DFT results

According to r2SCAN, the (100) Ca4GeS5 surface in I4 (thickness t = 8.9 Å) has a surface formation energy of 0.6 J/m².

According to r²SCAN+SOC, the (10-10) LaIrSn surface in P-62m (thickness t = 12.9 Å) (remark: doubtful: it includes the strain energy of another functional's geometry) has a surface formation energy of 1.2 J/m².

According to HSE06, the (101) MoIr5Al4 surface in P4/mmm (thickness t = 11.4 Å) (remark: doubtful: it includes the strain energy of another functional's geometry) has a surface formation energy of 3.0 J/m².

At the PET-OMat-S (machine-learned potential) level, the (001) Zr2CoGe surface in P21/m (thickness t = 20.6 Å) shows a surface formation energy of 1.5 J/m².

According to LDA, the (010) HgGa2Se2 surface in C2/m (thickness t = 9.3 Å) (remark: doubtful: it includes the strain energy of another functional's geometry) has a surface formation energy of 0.6 J/m².

At the r2SCAN level, the (111) surface of triplatinum tetroxide (Pt3O4) in Pm-3n (thickness t = 8.1 Å) shows a surface formation energy of 1.7 J/m².

According to HSE06, the (11-20) Na2LiCoH6 surface in P-3m1 (thickness t = 10.0 Å) has a surface formation energy of 0.4 J/m².

At the r2SCAN level, the (10-10) surface of Zr6RuIn in R-3 (9.3 Å film) shows a surface formation energy of 1.8 J/m².

At the PET-MAD-S 1.6+D3(BJ) (machine-learned potential) level, the (11-20) Ba2Ag2AsSb surface in P-6m2 (thickness t = 4.7 Å) shows a surface formation energy of 0.8 J/m².

According to HSE12, the (100) surface of CaZnGa3 in I-4m2 (6.2 Å film) (remark: doubtful: it includes the strain energy of another functional's geometry) has a surface formation energy of 1.0 J/m².

At the rigid-ion Morse (force field) level, the (001) surface of barium metatitanate (BaTiO3) in P21/m (thickness t = 18.9 Å) shows a surface formation energy of 0.4 J/m².

At the SOGGA level, the (010) surface of Cs2Li3Br5 in C2/m (8.7 Å film) (remark: doubtful: it includes the strain energy of another functional's geometry) shows a surface formation energy of 0.1 J/m².

At the PBEsol+D3(BJ) level, the (010) AgZnGaSe3 surface in Cm (thickness t = 6.0 Å) (remark: doubtful: it includes the strain energy of another functional's geometry) shows a surface formation energy of 0.7 J/m².

According to MS-PBEl, the (100) Hf2Ni2Au surface in P4/mbm (thickness t = 10.4 Å) (remark: doubtful: it includes the strain energy of another functional's geometry) has a surface formation energy of 2.1 J/m².

According to HSE06, the (010) Ti3Mo2Pt surface in Cmmm (thickness t = 6.6 Å) (remark: doubtful: it includes the strain energy of another functional's geometry) has a surface formation energy of 2.3 J/m².

According to rMS-RPBEl, the (010) arsenopyrite-type iridium dinitride surface (thickness t = 7.3 Å) (remark: doubtful: it includes the strain energy of another functional's geometry) has a surface formation energy of 2.3 J/m².